| Crystal | Space group | Case | Method | Remark | Result |
|---|---|---|---|---|---|
| hydroxylated monoclinic HfO2(-111) with terminal and bridging OH densities of 2.3 and 2.3 nm⁻² respectively | - | band of the O-H stretch of hydrogen-bonded OH bonded to two Hf (the lower in wavenumber of 2 such; one mode per cell) at the reacting site after the step O-H* + O-Hf(OH)3* → (O)2Hf(OH)2* + H2O (earlier: HfCl4 binds at O-H and loses Cl as HCl, then H2O replaces the grafted group's Cl with OH, releasing HCl (three times)), 1.3 nm² surface cell | r²SCAN+rVV10 | the product may have lower forms | mean length of the stretching bonds 0.997 Å; Cartesian force constant between the bond's two atoms (along the bond) 34.2 eV/Å²; hydrogen-bond length from H to O 1.73 Å |
| sublimation 1/2 Ga2(C11H23NO3)2(Me)2(s) → GaC12H26NO3(g) (C11H23NO3 has SMILES COCCN(CC(C)(C)[O-])CC(C)(C)[O-]) | - | molecular solid, space group P-1, 1 formula unit in the primitive cell, assumed isostructural with the aluminum analog | rev-vdW-DF2 | this method missed its lab check on differences between like compounds; this functional's sublimation energies depend on the pseudopotentials | static sublimation energy (no vibrations) 160.7 kJ/mol; sublimation enthalpy at 298 K 155.1 kJ/mol |
| hexagonal Al3Zr4 | P6/mmm, No. 191 | rearranged defect that began as N on Zr's site, started at the Zr 2e position | DFT (PBEsol) | not checked against measurements; a host atom left its site as it relaxed; it's magnetic in only some functionals | formation energy relative to that of N's most stable site (extreme Zr-rich limit, where a native defect costs no energy) 2.16 eV; formation energy relative to that of N's most stable site (extreme Al-rich limit, where a native defect costs no energy) 0.97 eV; formation energy relative to that of N's most stable site (chemical potentials midway between their two extremes) 1.56 eV |
| BaF2(111) | - | reaction Ba* + F* + Si(CH3)3(OCH3)(g) → Ba(OCH3)* + SiF(CH3)3(g) at a top Ba atom (originally bonded to 7 F), 1.48 nm² cell | HSE06-D3(BJ)//r²SCAN+rVV10 | not checked against measurements | reaction energy of the ligand's uptake 0.30 eV |
| dissociation of adsorbed SiH4 into adsorbed SiH3 and adsorbed H on the Si-terminated (011) surface of MnP-type RhSi (b < a < c setting) precovered with 8.8 Cl per nm² | - | supercell area of 1.58 nm² | RPBE//rev-vdW-DF2 | the saddle is mainly another motion than the bond's breaking; it binds differently on the clean surface | energy of the transition state less that on the clean surface, both relative to the gas 1.04 eV |
| wurtzite AlN | - | oxygen-zirconium pair (O_N–Zr_Al), charge -1, Cs symmetry, atom: the defect's O, with 3 Al and 1 Zr as neighbours | r2SCAN meta-GGA | - | on-site force constant (stiffest axis, with all other atoms held) 30.4 eV/Å²; on-site force constant (middle axis, with all other atoms held) 19.8 eV/Å²; on-site force constant (softest axis, with all other atoms held) 11.9 eV/Å² |
| the aqueous cleavage of the Si-O bond of Si(NH2)3-OSiH3 (a cluster model of silicon oxynitride) by two HF | - | 3 further explicit waters, etchant at 1 mol/L, its parts already together, associative path | ωB97M-V/SMD//B3LYP-D4 | this method missed its lab check | Gibbs energy of the reactant complex relative to the separated reactants (25 °C) -8.9 kJ/mol; Gibbs energy of the first transition state relative to the separated reactants (Si-F forms and H transfer, 25 °C) 3.0 kJ/mol; Gibbs energy of the first intermediate relative to the separated reactants (adduct, 25 °C) -49.3 kJ/mol; Gibbs energy of the second transition state relative to the separated reactants (H transfer, 25 °C) -43.0 kJ/mol; Gibbs energy of the second intermediate relative to the separated reactants (adduct, 25 °C) -74.4 kJ/mol; Gibbs energy of the third transition state relative to the separated reactants (Si-F forms, 25 °C) -52.2 kJ/mol |
| a-InZnO (In:Zn = 1:1) | - | O atom (neighbours Zn at 2.02 Å (which has 5 O), Zn at 2.05 Å (5 O), In at 2.23 Å (5 O), In at 2.31 Å (6 O); 2.51 Å from the defect) at an O vacancy with one H 2.0 Å away (charge -1; as H on metal; the missing O was bonded to 3 In and 1 Zn; the metals nearest to the vacant site are Zn at 1.5 Å, In at 2.0 Å, In at 2.3 Å, In at 2.8 Å and In at 3.0 Å) | HSE06 on r²SCAN geometries | such values missed their lab check; a learned potential made the glass; it may ionize in a larger cell; metals trap two of the electrons, and in HSE06 such forms are almost never as stable as charge +1 | quadrupole coupling C_Q of ¹⁷O 3.75 MHz; field-gradient asymmetry η 0.48 |
| decomposition of adsorbed Ru(CH2CHCH2)2 to adsorbed Ru(CH2CHCH2) and adsorbed CH2CHCH2 on the Ru(0001) surface | - | - | r²SCAN+rVV10//rev-vdW-DF2 | the same calculation in rev-vdW-DF2 missed its lab check; close to its periodic image, so may depend on the cell's size | activation barrier from the adsorbed reactant 0.50 eV |
| monoclinic ZrO2 | P21/c | Ca on Zr's site next to F on O's site, charge 0, spin 1/2, on the O site with 3 Zr at a mean 2.09 Å, about C1 symmetry | DD-PBE0 on HSE06 geometries | this charge is never the stable one | net spin on all the Ca atoms 0.01 electrons; net spin on all the F atoms 0.00 electrons; net spin on all the O atoms 1.01 electrons; net spin on all the Zr atoms -0.03 electrons |
| Zr(NEtMe)4 adsorbed on bare β-Si3N4(0001) | - | molecular adsorption, coverage 0.67 nm⁻² | HSE06-D3//r²SCAN+rVV10 | not checked against measurements; partly dissociated, with a bond stretched by over 18%; the surface is metastable, as it has a lower form | adsorption energy (negative if bound) -8.78 eV |
| the reaction 5 Ti(CH3CH(CH3)O)4(g) + 12 SiHCl3(g) → Ti5Si3(s) + 9 SiCl4(g) + 20 CH3C(CH3)O(g) + 16 H2(g) | - | - | r²SCAN+rVV10//rev-vdW-DF2 | this method missed its lab check, putting depositions too far uphill | electronic reaction energy 32.59 eV; reaction free energy with each gas at 1 bar (200 °C) 9.45 eV; reaction free energy with each gas at 1 bar (300 °C) 5.41 eV; reaction free energy with each gas at 1 bar (400 °C) 1.37 eV |
| elementary step SiH2Cl2* → SiH2Cl* + Cl* on CoSi(100) (Co/Si termination, CH2CHCH2 precoverage 3.4 nm⁻²) | - | supercell area of 1.17 nm² | rev-vdW-DF2 | the saddle has no imaginary mode on a rigid slab; the layer rearranges into a higher form than its reference, and a lower one may exist | Si-Cl distance in the transition state (breaking bond) 3.07 Å; net Bader charge on the adsorbate in the transition state -0.61 e; zero-point correction to the forward barrier 0.01 eV |
| orthorhombic TiSi2 | Fddd, No. 70 | free-standing 1.24 nm thick (111) film, cell setting a shortest and c longest, 20 layers thick, Si termination top and bottom with the cut 0.28 Å above the next Si layer, ordered adsorbed F at 4.4 nm⁻² on the top side only | r2SCAN meta-GGA | this method missed its lab check on elements' work functions | work function (mean of the top and bottom faces) 5.16 eV |
| protonolysis channel of the gas-phase ReCl5 + CH3CH(CH3)OH reaction leading to Re(CH3CH(CH3)O)Cl4 + HCl | - | - | r²SCAN-D4//ωB97X-D3(BJ) | the same calculation in ωB97M-V missed its lab check on activation energies; strong spin-orbit coupling is left out | activation enthalpy at 298 K (from separated reactants, triplet path) -25.1 kJ/mol |
| β-Ga2O3 | - | calcium-nitrogen pair (Ca_Ga–N_O), charge +3, spin 1/2, on the O site with 3 Ga at a mean 1.91 Å and the Ga site with 6 O at a mean 2.00 Å, about C1 symmetry, nucleus: O with 1 N at 1.33 Å and 1 Ga at 2.02 Å, 1.33 Å from the atom with the most spin | r²SCAN on HSE06 geometries | in a test radical the isotropic part was over 25% off the all-electron value | isotropic ¹⁷O hyperfine coupling a -26.9 MHz; axial ¹⁷O hyperfine coupling b (A∥ = a + 2b) -29.0 MHz |
| isolated Mo adatom at the A step of stepped Ti(0001) (square microfacet) | - | - | r²SCAN+rVV10 | this method missed its lab check on metal adatoms; the adatom is metastable, as it's lower once it enters or rearranges the surface | adsorption energy at the step's foot, from the free atom (negative if bound) -5.135 eV |
| diamond cubic Si | Fd-3m, No. 227 | germanium-silicon pair (Ge_Si–Si_i), net spin moment: 1 μB for charge +1, 0 μB for charge 0, metastable defect configuration for charge +1 | r2SCAN meta-GGA | it has rearranged away from the named sites; one charge is never the lowest (negative U); such energies were too low in their lab check | vertical emission energy if radiative (electron capture at charge +1) 0.33 eV; vertical photoionization energy (hole release from charge +1) 0.44 eV |
| argutite (GeO2) | - | vanadium at the germanium position, charge -1, spin 1, about D2h symmetry, nucleus: O with 3 Ge at 1.86 to 1.93 Å, 3.46 Å from the atom with the most spin, mean of 4 alike | PBEsol on HSE06 geometries | - | isotropic ¹⁷O hyperfine coupling a -3.72 MHz; axial ¹⁷O hyperfine coupling b (A∥ = a + 2b) -0.25 MHz; quadrupole coupling eQVzz/h of ¹⁷O 7.74 MHz; net spin on the atom (in its Voronoi cell) 0.004 electrons |
| gas-phase protolysis MoH2(EtCp)2 + HCl → MoH(EtCp)2Cl + H2 | - | - | transition-state theory with Eckart tunneling on ωB97M-V//ωB97X-D3(BJ) | this method missed its lab check on rates | log10 of the reaction probability per collision (100 °C, high-pressure limit) -18.8; log10 of the reaction probability per collision (200 °C, high-pressure limit) -15.6; log10 of the reaction probability per collision (300 °C, high-pressure limit) -13.6; log10 of the reaction probability per collision (400 °C, high-pressure limit) -12.1 |
| diffusion of the N self-interstitial along the Σ5 (310)[001] symmetric tilt grain boundary in rock-salt TiN | - | - | DFT (PBEsol) | not checked against measurements | migration barrier (along [001]) 1.85 eV; migration barrier (along [1-30]) 2.43 eV; migration barrier in the easiest direction minus the bulk's 1.08 eV; migration barrier in the easiest direction minus the bulk's, plus the segregation energy -2.65 eV |
| a-InGaO (In:Ga = 1:1) | - | Ga atom (bonded to 4 O; 2.77 Å from the defect) at an O vacancy holding one H (charge +1; as H on metal; the missing O was bonded to 1 In and 2 Ga; nearest metals Ga at 1.9 Å, In at 2.2 Å, Ga at 2.4 Å, Ga at 2.9 Å and Ga at 3.5 Å) | HSE06 on r²SCAN geometries | such values missed their lab check; a learned potential made the glass | quadrupole coupling C_Q of ⁷¹Ga -6.9 MHz |
| cubic Mo | Im-3m, No. 229 | randomly placed Cl atoms on Mo sites, c = 12.0/100 per lattice site | DFT (PBEsol) | many defects may have changed form on relaxing | typical distance from Cl to the nearest Cl 2.87 Å; typical distance from Cl to the nearest Mo 2.39 Å; typical distance from Mo to the nearest Mo 2.64 Å |
| a free-standing (001) film of 6 cation layers cut from polar orthorhombic (Pca21) ZrO2 | - | polar axis c, 1×2 cell, with 2 × (OH⁻ added on the positive face and H⁺ added on the negative face), doped with 1 Al for Zr and 1 F for O per 53 Å² cell, dopants in the middle layers | PBEsol on r²SCAN+rVV10 geometries | not checked against measurements; includes a rearrangement of a face; sensitive to the arrangement of H; its sign can depend on which middle layer the dopants took | change on doping in the vacuum-level step (polarization's positive face minus polarization's negative face) -1.40 eV |